Compound  Space group  Case  Functional  Result  measured
Ga1 In3 Sb4  P-43m  -  DFT (PBE)  volume 35.1 Å³ per atom  -
Ba1 Nb2 O6 Sr1  P4/mmm  F incorporated on the O sublattice ($\mathrm{F_{O}}$) (site 2 of 2), F doping level: 8.33%  DFT-LDA  density of states within about 0.4 eV of the Fermi level 0.254 states/eV per atom  -
Si2 Sr1  P-3m1  -  DFT (PBE)  density of states within about 0.4 eV of the Fermi level 0.254 states/eV per atom  -
In2 N5 Sc2 Y1  C2/m  neutral antisite Sc on the In sublattice ($\mathrm{Sc_{In}}$), calculated in a cell of 30 atoms  DFT (PBEsol)  mean outward shift of the defect site's first shell of neighbours -0.061 Å; largest shift of a host atom 0.092 Å  -
Mo1 Si4 Ti1  F222  (110) facet, 8.2 Å thick film  DFT (PBE)  surface energy 2.29 J/m²  -
hcp Rh  P6$_{3}$/mmc  (0001) facet, 6.5 Å thick film  WC  density of states within about 0.2 eV of the Fermi level 2.070 states/eV per atom  -
Ti2 W3  C2/m  -  EAM (force field)  bulk modulus 190 GPa  -
Al3 Cu1 Ni1  P3m1  (11-20) facet, 8.2 Å thick film  DFT (PBE)  mean distance to the nearest neighbour 2.425 Å; distance between the film's outermost nuclei 6.313 Å; shortest distance between two atoms 2.356 Å  -
Co1 I2  P-3m1  atomically thin sheet, 4L  rev-vdW-DF2  density of states within about 0.2 eV of the Fermi level 0.841 states/eV per atom; spin polarisation near the Fermi level 97.72 %; largest spin moment on one atom 0.906 μB  -
γ-MoC  -  (11-20) facet, 7.3 Å thick film  PET-OMat-S (machine-learned potential)  surface energy 3.45 J/m²  -
B4 Hf1 Sc1  Immm  -  DFT (PBEsol)  density of states within about 0.4 eV of the Fermi level 0.194 states/eV per atom; shear modulus (Hill average) 236.8 GPa; Young's modulus (Hill average) 531.6 GPa; highest zone-centre vibration of the computed cell 825.5 cm⁻¹; Drude plasma energy (mean over directions) 5.395 eV; resistivity times mean free path, ρλ (mean over directions) 12.67 10⁻¹⁶ Ω m²  -
Au  -  (111) facet, 9.5 Å thick film  r2SCAN meta-GGA  work function 5.14 eV  work function 5.3 eV (single crystal, (111) face)